First-principles data

Crystal & Case & Method & Remark & Reaction energy of the ligand's uptake [eV] \\
\hline
fluorinated m-HfO2(-111) with 18.3 F/nm² & reaction Hf(acnac)2* + F* + Hacnac(g) → Hf(acnac)3* + HF(g) (acnac = 4-iminopent-2-en-2-olate) at a top Hf atom (originally bonded to 6 F; already out on the surface, 6.3 Å from its lattice site), reconstructed surface, 1.31 nm² cell & ωB97M-V//r2SCAN+rVV10 & not checked against measurements; crowded by its periodic images; includes a rearrangement of the surface; the surface has many rebuilt forms, and lower ones may exist; the surface is metastable, as it has a lower form & 0.26 \\